crystal; symmetry; case; method; result
monoclinic ordered K2PtTe1.5Se0.5; Cm; (100) plane strained biaxially by -0.8%; r2SCANh; calculated smallest direct gap 2.012 eV
C2H9N4O4As; Cc; -; TM; calculated smallest direct gap 5.055 eV
Ba2ZnAsSb; Cmc21; on the lattice of Sr2ZnAsSb; DFT-HSE06; calculated smallest direct gap 1.100 eV
trigonal YLuLa2O6 (yttrium lutetium lanthanum oxide); P-3m1; -; DFT-HSE06; "calculated smallest direct gap 3.698 eV; median energy of the optical transitions 9.827 eV"
trigonal Al4In2P5Sb; P3m1; +1.5% biaxial strain in (10-10), no Poisson relaxation; N12-SX; calculated smallest direct gap 1.264 eV
monoclinic ordered Ga0.5Al0.5P0.25Sb0.75; C2; with the lattice vectors of Ga2Al2AsSb3; HSEsol; calculated smallest direct gap 1.290 eV
monoclinic Na2Se5 (sodium selenide); C2/m; [001]–[010] shear strain: +0.75%; DFT-r2SCAN; calculated smallest direct gap 1.006 eV
K2TaSBr5; I4mm; -; DFT-HSE06; calculated smallest direct gap 2.776 eV